Computed values

Formula  Space group  Case  Functional  Remark  Result
Ac5Pd2O12  C2/m  -  DFT-r2SCAN  -  ΔEf -2.60 eV per atom
CeTe2I2  C2/m  -  r2SCAN+rVV10  -  ΔEf -1.10 eV per atom
Li2O4SiSr  P3_121, trigonal  -  r2SCAN+rVV10  -  density 3.60 g/cm^3; decomposition energy ΔEd (compound minus competing phases) -19 meV/atom; cohesive energy 5.61 eV per atom
Ag2CdGeSe2Te2  C2, monoclinic  -  derived from HSE06, and from the study of doping limits (r2SCAN+rVV10, against HSE06's band edges)  -  energy span from the hole-doping limit to the electron-doping limit 0.32 eV
Ni2Sn2Th  P4/nmm, tetragonal  (103) surface plane, treated as non-magnetic  DFT-r2SCAN  -  E_vac − EF 4.17 eV
CuGe2P3  Cc, monoclinic  -  DFT-HSE06  -  volume 19.2 Å^3/atom
FLa4N3  R-3m, rhombohedral  (0001) surface plane  DFT-r2SCAN  on the La side of (0001), next to La  final-state energy for H2 dissociation onto adjacent sites (r2SCAN) -1.80 eV
cristobalite-type BPO4  I-4  -  DFT-r2SCAN  -  STH level depth 2.54 eV; EST (hole) 1.015 eV
Nd2Mn4Ir13  R3m  -  DFT-r2SCAN  -  shear modulus μ 101 GPa; Young's modulus (Y) 263 GPa
CeIn4RhSb  P4/mmm, tetragonal  -  r2SCAN+rVV10  -  ΔEf -0.59 eV per atom
Ca2O7Sb2  Imma, orthorhombic  -  DFT-r2SCAN  -  ΔEf -2.36 eV per atom
Ca5Ge2N6  C2/c, monoclinic  (111) surface plane  r2SCAN+rVV10  -  surface energy 1.25 J/m²